Computed values

At the vdW-DF-cx level, RhCo in C2/m shows an electronic density of states near the Fermi level (within about 0.2 eV) of 1.672 states/eV per atom, a ⟨vF⟩ of 2.741 10⁵ m/s, a spin polarisation in the vicinity of the Fermi level of 2.94 % and a highest spin moment of any atom of 1.386 μB.
According to r²SCAN, MnPd2PtNi4 in P4/mmm has a bulk modulus of 189 GPa.
According to SG4, TaMoNi12Ga2 in I4/mmm has a calculated electronic band gap of 0.00 eV.
At the MACE-MPA-0 (machine-learned potential) level, HfTiAg in P4/mmm shows a lowest Γ-point phonon frequency excluding acoustic modes (imaginary reported as negative) of 61.64 1/cm.
At the r²SCAN level, Hf2Ti2C3 in C2/m shows an electronic density of states near the Fermi level (within about 0.2 eV) of 0.350 states/eV per atom.
According to rev-vdW-DF2, HfWVTe6 in P3m1 has an electronic density of states near the Fermi level (within about 0.2 eV) of 0.529 states/eV per atom, a spin polarisation in the vicinity of the Fermi level of 38.59 % and a highest spin moment of any atom of 1.322 μB.
At the r²SCAN level, Y5ScSb6 in C2/m ((001) plane strained biaxially by -1.5%) shows a lattice parameter a of 7.431 Å, a b-axis length of 12.87 Å, a cell parameter along the c axis of 7.627 Å, a crystallographic density Dx of 5.875 g cm⁻³, a nearest-neighbor distance averaged over all atoms of 3.024 Å and a min. Sc–1NN distance of 2.992 Å.
At the r²SCAN level, ordered Ta0.5Nb0.5O2 in Pmn21 shows a calculated electronic band gap of 0.00 eV.
At the GGA-PBEsol level, Ca7Bi3O2 in I4/mmm ((001) plane strained biaxially by +0.8%) shows a volume of 24.6 Å3/atom.
According to SevenNet-0+D3(BJ) (machine-learned potential), ZnCdNbN3 in Cm has a bulk modulus of 124 GPa.
At the PBEsol+DMFT level, Mn2FePtNi2 in P4mm shows a long-time d-shell moment in the paramagnet (maximum over sites) of 3.606 μB and a largest equal-time local magnetic moment of any d shell of 3.754 μB.
According to GGA-PBEsol, Sn3CdS4 in Pm-3m has an electronic density of states near the Fermi level (within about 0.2 eV) of 0.161 states/eV per atom.
According to SCAN, Be2PbS3 in P-3m1 (remark: doubtful: it includes the strain energy of another functional's geometry) has an E_form of -0.48 eV atom⁻¹.
According to TASK, Ga2S2Te in I41md (under uniaxial strain of +0.5% in the [100] direction) (remark: doubtful: the cell may not be fully relaxed) has an effective mass of electrons of 0.52 m₀.
According to LDA, Au7Ni2 in P-31m (remark: doubtful: it includes the strain energy of another functional's geometry) has an E_form of 0.16 eV atom⁻¹.
According to r²SCAN, Sc4SbS3 in Pmm2 has a volume of 20.1 Å3/atom.